{"compound": "WAlS4", "space_group": "C2/m, monoclinic", "method": "GGA-PBEsol", "lowest optical-branch frequency at the BZ center (negative for an imaginary mode) [cm^-1]": 96.01}